{"formula": "PbCd2O4", "sg": "Pbam", "case": "temperature: 300", "xc": "Boltzmann equation in PET-MAD, on a structure that the potential relaxed and DFT didn't", "mean lattice thermal conductivity at 300 K by the Boltzmann equation in a learned potential [W/(m K)]": 4.90, "lattice thermal conductivity in its best direction at 300 K by the Boltzmann equation in a learned potential [W/(m K)]": 6.14, "lattice thermal conductivity in its worst direction at 300 K by the Boltzmann equation in a learned potential [W/(m K)]": 4.09, "ratio of the best direction's lattice thermal conductivity to the worst's at 300 K by the Boltzmann equation in a learned potential": 1.50, "mean lattice thermal conductivity with one isotope of each element at 300 K by the Boltzmann equation in a learned potential [W/(m K)]": 4.92, "mean width of the phonons, as a share of their frequency, at 300 K by the Boltzmann equation in a learned potential [%]": 4.0}
{"formula": "RaZnAsF", "sg": "P4/nmm", "case": "temperature: 300", "xc": "Boltzmann equation in PET-MAD, on a structure that the potential relaxed and DFT didn't", "mean lattice thermal conductivity at 300 K by the Boltzmann equation in a learned potential [W/(m K)]": 2.72, "lattice thermal conductivity in its best direction at 300 K by the Boltzmann equation in a learned potential [W/(m K)]": 3.33, "lattice thermal conductivity in its worst direction at 300 K by the Boltzmann equation in a learned potential [W/(m K)]": 1.50, "ratio of the best direction's lattice thermal conductivity to the worst's at 300 K by the Boltzmann equation in a learned potential": 2.22, "mean lattice thermal conductivity with one isotope of each element at 300 K by the Boltzmann equation in a learned potential [W/(m K)]": 2.73, "mean width of the phonons, as a share of their frequency, at 300 K by the Boltzmann equation in a learned potential [%]": 2.7}
{"formula": "sodium disulfide (NaS)", "sg": "Pmmn", "case": "temperature: 300", "xc": "Boltzmann equation in PET-MAD (on a structure that the potential relaxed and DFT didn't)", "mean lattice thermal conductivity at 300 K by the Boltzmann equation in a learned potential [W/(m K)]": 2.20, "lattice thermal conductivity in its best direction at 300 K by the Boltzmann equation in a learned potential [W/(m K)]": 2.30, "lattice thermal conductivity in its worst direction at 300 K by the Boltzmann equation in a learned potential [W/(m K)]": 2.10, "ratio of the best direction's lattice thermal conductivity to the worst's at 300 K by the Boltzmann equation in a learned potential": 1.07, "mean lattice thermal conductivity with one isotope of each element at 300 K by the Boltzmann equation in a learned potential [W/(m K)]": 2.20, "mean width of the phonons, as a share of their frequency, at 300 K by the Boltzmann equation in a learned potential [%]": 4.7}
{"formula": "alpha-PbO2-type tin dioxide", "case": "temperature: 300", "xc": "Boltzmann equation in PET-MAD, on a structure that the potential relaxed and DFT didn't", "mean lattice thermal conductivity at 300 K by the Boltzmann equation in a learned potential [W/(m K)]": 27.71, "lattice thermal conductivity in its best direction at 300 K by the Boltzmann equation in a learned potential [W/(m K)]": 30.95, "lattice thermal conductivity in its worst direction at 300 K by the Boltzmann equation in a learned potential [W/(m K)]": 25.03, "ratio of the best direction's lattice thermal conductivity to the worst's at 300 K by the Boltzmann equation in a learned potential": 1.24, "mean lattice thermal conductivity with one isotope of each element at 300 K by the Boltzmann equation in a learned potential [W/(m K)]": 28.81, "mean width of the phonons, as a share of their frequency, at 300 K by the Boltzmann equation in a learned potential [%]": 0.7, "expt.": "SnO2 (P42/mnm): thermal conductivity = 30.3 W/(m K) (ceramic, 311 K, 98% SnO2, bulk density 6.62 g/cm3)"}
{"formula": "AgZn2AlTe4 (silver zinc aluminum telluride)", "sg": "Pmn21", "case": "temperature: 300", "xc": "Boltzmann equation in PET-MAD, on a structure that the potential relaxed and DFT didn't", "mean lattice thermal conductivity at 300 K by the Boltzmann equation in a learned potential [W/(m K)]": 5.35, "lattice thermal conductivity in its best direction at 300 K by the Boltzmann equation in a learned potential [W/(m K)]": 5.80, "lattice thermal conductivity in its worst direction at 300 K by the Boltzmann equation in a learned potential [W/(m K)]": 5.05, "ratio of the best direction's lattice thermal conductivity to the worst's at 300 K by the Boltzmann equation in a learned potential": 1.15, "mean lattice thermal conductivity with one isotope of each element at 300 K by the Boltzmann equation in a learned potential [W/(m K)]": 5.42, "mean width of the phonons, as a share of their frequency, at 300 K by the Boltzmann equation in a learned potential [%]": 1.3}
{"formula": "Mg1 S1 Se2 Zn2", "sg": "P3m1", "case": "temperature: 300", "xc": "Boltzmann equation in PET-MAD, on a structure that the potential relaxed and DFT didn't", "mean lattice thermal conductivity at 300 K by the Boltzmann equation in a learned potential [W/(m K)]": 13.03, "lattice thermal conductivity in its best direction at 300 K by the Boltzmann equation in a learned potential [W/(m K)]": 15.36, "lattice thermal conductivity in its worst direction at 300 K by the Boltzmann equation in a learned potential [W/(m K)]": 8.38, "ratio of the best direction's lattice thermal conductivity to the worst's at 300 K by the Boltzmann equation in a learned potential": 1.83, "mean lattice thermal conductivity with one isotope of each element at 300 K by the Boltzmann equation in a learned potential [W/(m K)]": 13.72, "mean width of the phonons, as a share of their frequency, at 300 K by the Boltzmann equation in a learned potential [%]": 0.8}
{"formula": "tantalum pentoxide (Ta2O5)", "sg": "C2/m", "case": "temperature: 300", "xc": "Boltzmann equation in PET-MAD, on a structure that the potential relaxed and DFT didn't", "mean lattice thermal conductivity at 300 K by the Boltzmann equation in a learned potential [W/(m K)]": 8.54, "lattice thermal conductivity in its best direction at 300 K by the Boltzmann equation in a learned potential [W/(m K)]": 14.31, "lattice thermal conductivity in its worst direction at 300 K by the Boltzmann equation in a learned potential [W/(m K)]": 4.17, "ratio of the best direction's lattice thermal conductivity to the worst's at 300 K by the Boltzmann equation in a learned potential": 3.43, "mean lattice thermal conductivity with one isotope of each element at 300 K by the Boltzmann equation in a learned potential [W/(m K)]": 8.54, "mean width of the phonons, as a share of their frequency, at 300 K by the Boltzmann equation in a learned potential [%]": 4.0, "expt.": "Ta2O5 (phase not stated): thermal conductivity = 0.12 W/(m K) (cross-plane, 0.5-2.0 um sputtered film on silicon)"}
{"formula": "Ge1 Na1 P1", "sg": "P63mc", "case": "temperature: 300", "xc": "Boltzmann equation in PET-OMAD (on a structure that the potential relaxed and DFT didn't)", "mean lattice thermal conductivity at 300 K by the Boltzmann equation in a learned potential [W/(m K)]": 6.20, "lattice thermal conductivity in its best direction at 300 K by the Boltzmann equation in a learned potential [W/(m K)]": 8.10, "lattice thermal conductivity in its worst direction at 300 K by the Boltzmann equation in a learned potential [W/(m K)]": 2.30, "ratio of the best direction's lattice thermal conductivity to the worst's at 300 K by the Boltzmann equation in a learned potential": 3.50, "mean lattice thermal conductivity with one isotope of each element at 300 K by the Boltzmann equation in a learned potential [W/(m K)]": 6.50, "mean width of the phonons, as a share of their frequency, at 300 K by the Boltzmann equation in a learned potential [%]": 1.6}
{"formula": "B2 S4 Sr1", "sg": "I422", "case": "temperature: 300", "xc": "Boltzmann equation in PET-MAD, on a structure that the potential relaxed and DFT didn't", "mean lattice thermal conductivity at 300 K by the Boltzmann equation in a learned potential [W/(m K)]": 8.95, "lattice thermal conductivity in its best direction at 300 K by the Boltzmann equation in a learned potential [W/(m K)]": 20.12, "lattice thermal conductivity in its worst direction at 300 K by the Boltzmann equation in a learned potential [W/(m K)]": 3.36, "ratio of the best direction's lattice thermal conductivity to the worst's at 300 K by the Boltzmann equation in a learned potential": 5.99, "mean lattice thermal conductivity with one isotope of each element at 300 K by the Boltzmann equation in a learned potential [W/(m K)]": 9.34, "mean width of the phonons, as a share of their frequency, at 300 K by the Boltzmann equation in a learned potential [%]": 1.4}
{"formula": "Cs5TaCu2P4", "sg": "P-1", "case": "temperature: 300", "xc": "Boltzmann equation in PET-MAD, on a structure that the potential relaxed and DFT didn't", "mean lattice thermal conductivity at 300 K by the Boltzmann equation in a learned potential [W/(m K)]": 0.35, "lattice thermal conductivity in its best direction at 300 K by the Boltzmann equation in a learned potential [W/(m K)]": 0.45, "lattice thermal conductivity in its worst direction at 300 K by the Boltzmann equation in a learned potential [W/(m K)]": 0.27, "ratio of the best direction's lattice thermal conductivity to the worst's at 300 K by the Boltzmann equation in a learned potential": 1.71, "mean lattice thermal conductivity with one isotope of each element at 300 K by the Boltzmann equation in a learned potential [W/(m K)]": 0.35, "mean width of the phonons, as a share of their frequency, at 300 K by the Boltzmann equation in a learned potential [%]": 4.5}
{"formula": "AuTaS2", "sg": "P63/mmc", "case": "temperature: 300", "xc": "Boltzmann equation in PET-MAD, on a structure that the potential relaxed and DFT didn't", "mean lattice thermal conductivity at 300 K by the Boltzmann equation in a learned potential [W/(m K)]": 18.82, "lattice thermal conductivity in its best direction at 300 K by the Boltzmann equation in a learned potential [W/(m K)]": 25.58, "lattice thermal conductivity in its worst direction at 300 K by the Boltzmann equation in a learned potential [W/(m K)]": 15.43, "ratio of the best direction's lattice thermal conductivity to the worst's at 300 K by the Boltzmann equation in a learned potential": 1.66, "mean lattice thermal conductivity with one isotope of each element at 300 K by the Boltzmann equation in a learned potential [W/(m K)]": 18.92, "mean width of the phonons, as a share of their frequency, at 300 K by the Boltzmann equation in a learned potential [%]": 3.8}
{"formula": "Ca1 La1 N1 Se1", "sg": "R3m", "case": "temperature: 300", "xc": "Boltzmann equation in PET-MAD, on a structure that the potential relaxed and DFT didn't", "mean lattice thermal conductivity at 300 K by the Boltzmann equation in a learned potential [W/(m K)]": 4.36, "lattice thermal conductivity in its best direction at 300 K by the Boltzmann equation in a learned potential [W/(m K)]": 4.74, "lattice thermal conductivity in its worst direction at 300 K by the Boltzmann equation in a learned potential [W/(m K)]": 4.17, "ratio of the best direction's lattice thermal conductivity to the worst's at 300 K by the Boltzmann equation in a learned potential": 1.14, "mean lattice thermal conductivity with one isotope of each element at 300 K by the Boltzmann equation in a learned potential [W/(m K)]": 4.40, "mean width of the phonons, as a share of their frequency, at 300 K by the Boltzmann equation in a learned potential [%]": 2.5}
{"formula": "CaPtRh2O6 (calcium platinum rhodium oxide)", "sg": "C2/m", "case": "temperature: 300", "xc": "Boltzmann equation in PET-MAD, on a structure that the potential relaxed and DFT didn't", "mean lattice thermal conductivity at 300 K by the Boltzmann equation in a learned potential [W/(m K)]": 21.33, "lattice thermal conductivity in its best direction at 300 K by the Boltzmann equation in a learned potential [W/(m K)]": 33.70, "lattice thermal conductivity in its worst direction at 300 K by the Boltzmann equation in a learned potential [W/(m K)]": 4.37, "ratio of the best direction's lattice thermal conductivity to the worst's at 300 K by the Boltzmann equation in a learned potential": 7.71, "mean lattice thermal conductivity with one isotope of each element at 300 K by the Boltzmann equation in a learned potential [W/(m K)]": 21.55, "mean width of the phonons, as a share of their frequency, at 300 K by the Boltzmann equation in a learned potential [%]": 0.6}
{"formula": "rutile ZnF2", "sg": "P42/mnm", "case": "temperature: 300", "xc": "Boltzmann equation in PET-MAD (on a structure that the potential relaxed and DFT didn't)", "mean lattice thermal conductivity at 300 K by the Boltzmann equation in a learned potential [W/(m K)]": 7.20, "lattice thermal conductivity in its best direction at 300 K by the Boltzmann equation in a learned potential [W/(m K)]": 8.70, "lattice thermal conductivity in its worst direction at 300 K by the Boltzmann equation in a learned potential [W/(m K)]": 6.50, "ratio of the best direction's lattice thermal conductivity to the worst's at 300 K by the Boltzmann equation in a learned potential": 1.34, "mean lattice thermal conductivity with one isotope of each element at 300 K by the Boltzmann equation in a learned potential [W/(m K)]": 7.30, "mean width of the phonons, as a share of their frequency, at 300 K by the Boltzmann equation in a learned potential [%]": 3.5}
{"formula": "As1 Rh1 Te1", "sg": "P213", "case": "temperature: 300, grain: 50", "xc": "Boltzmann equation in PET-MAD (on a structure that the potential relaxed and DFT didn't)", "mean lattice thermal conductivity at 300 K by the Boltzmann equation in a learned potential [W/(m K)]": 19.10, "lattice thermal conductivity in its best direction at 300 K by the Boltzmann equation in a learned potential [W/(m K)]": 19.10, "lattice thermal conductivity in its worst direction at 300 K by the Boltzmann equation in a learned potential [W/(m K)]": 19.1, "ratio of the best direction's lattice thermal conductivity to the worst's at 300 K by the Boltzmann equation in a learned potential": 1.00, "mean lattice thermal conductivity with one isotope of each element at 300 K by the Boltzmann equation in a learned potential [W/(m K)]": 19.80, "mean width of the phonons, as a share of their frequency, at 300 K by the Boltzmann equation in a learned potential [%]": 0.2}
{"formula": "calcite-type InBO3", "sg": "R-3c", "case": "temperature: 300", "xc": "Boltzmann equation in PET-OMAD, on a structure that the potential relaxed and DFT didn't", "mean lattice thermal conductivity at 300 K by the Boltzmann equation in a learned potential [W/(m K)]": 15.67, "lattice thermal conductivity in its best direction at 300 K by the Boltzmann equation in a learned potential [W/(m K)]": 16.23, "lattice thermal conductivity in its worst direction at 300 K by the Boltzmann equation in a learned potential [W/(m K)]": 15.39, "ratio of the best direction's lattice thermal conductivity to the worst's at 300 K by the Boltzmann equation in a learned potential": 1.05, "mean lattice thermal conductivity with one isotope of each element at 300 K by the Boltzmann equation in a learned potential [W/(m K)]": 15.78, "mean width of the phonons, as a share of their frequency, at 300 K by the Boltzmann equation in a learned potential [%]": 1.2}